KLaHf2O6 in Amm2, at 8 GPa, started as Cm
functional: PET-OMAD-S (machine-learned potential)
ΔH relative to Amm2: 0.000 meV/atom